DFT-r2SCAN gives Ni4Sn7As6 [R-3] an incompressibility of 92 GPa.

DFT-r2SCAN gives Mn4Zn4Ga [I4/mmm] an incompressibility of 92 GPa.

DFT-r2SCAN predicts that Rb2GeF6 [P6_3mc] has an incompressibility of 25 GPa.

DFT-r2SCAN predicts that Fe11Si5 [Pm-3m] has an incompressibility of 230 GPa.

r²SCAN+U predicts that MgFeSnO4 [P4_122] has an incompressibility of 149 GPa.

DFT-r2SCAN predicts that ScHfPt6 [R-3m] has an incompressibility of 230 GPa.

r²SCAN+U gives KFe2Ge3O8(OH)3 [P63/m] an incompressibility of 133 GPa.

DFT-r2SCAN gives Cr6GaGe [Pm-3] an incompressibility of 84 GPa.

DFT-r2SCAN predicts that Cd2Ti4N3 [P-3m1] has an incompressibility of 155 GPa.

DFT-r2SCAN predicts that Na5Ni5Al8O24 [Amm2] has an incompressibility of 103 GPa.

DFT-r2SCAN gives KBa5Hf4OsTcO18 [P2/m] an incompressibility of 173 GPa.

DFT-r2SCAN gives WMn5Al6Si6 [P4mm] an incompressibility of 187 GPa.

DFT-r2SCAN gives Mn3Ni2Be20Al5 [Cmc2_1] an incompressibility of 132 GPa.

r²SCAN+U predicts that KV(HPO3)2 [Cmc2_1] has an incompressibility of 55 GPa.

DFT-PBEsol gives Y2ZrCo2 [P4/mbm] an incompressibility of 98 GPa.

DFT-r2SCAN predicts that LiMg7Fe6Te14 [P-3] has an incompressibility of 53 GPa.

DFT-r2SCAN gives CH [P-3m1] an incompressibility of 70 GPa.

DFT-PBEsol gives V7Mn5C4 [P4/mmm] an incompressibility of 267 GPa.

r²SCAN+rVV10 gives Tl2Hg3Te4 [C2/c] an incompressibility of 25 GPa.

r²SCAN+rVV10 predicts that SbI2Cl [P1] has an incompressibility of 8 GPa.

DFT-r2SCAN gives Ni2CoS6 [P-3] an incompressibility of 100 GPa.

r²SCAN+U predicts that Cu6B12O25 [P1] has an incompressibility of 177 GPa.

DFT-r2SCAN gives Ba8Cu3Nb5O24 [Amm2] an incompressibility of 122 GPa.

DFT-r2SCAN predicts that PbNdMgOsO6 [P2_1] has an incompressibility of 153 GPa.

DFT-r2SCAN gives SrZr2N2S2 [Immm] an incompressibility of 99 GPa.

DFT-r2SCAN gives CaAs2O6 [R3] an incompressibility of 96 GPa.

DFT-r2SCAN predicts that Ba6In4NOF25 [Pm] has an incompressibility of 57 GPa.

DFT-r2SCAN gives Cr2ReO6 [P4_2/mnm] an incompressibility of 240 GPa.

DFT-r2SCAN predicts that Mn2FeF6 [P42/mnm] has an incompressibility of 103 GPa.

DFT-r2SCAN gives Ni2Pd3Au [P4mm] an incompressibility of 184 GPa.

DFT-r2SCAN predicts that KScO2 [R-3m] has an incompressibility of 109 GPa.

DFT-r2SCAN gives Ba6AuScHf2Ti2O18 [Immm] an incompressibility of 158 GPa.